Computed values

Y3AuZn2Al3 in P-62m by DFT (r2SCAN) -> density of states within about 0.2 eV of the Fermi level 0.425 states/eV per atom
Mo3HfC2N2 in R-3m by DFT (LDA) -> density of states within about 0.2 eV of the Fermi level 0.707 states/eV per atom